{"compound": "gallium grain-boundary diffusion along the CSL Σ5 (210)[001] symmetric tilt boundary in face-centred cubic aluminum", "method": "RPBE", "remark": "the same calculation in r2SCAN missed its lab check", "E_seg relative to the most stable bulk Al site (negative = bound) [eV]": -0.20}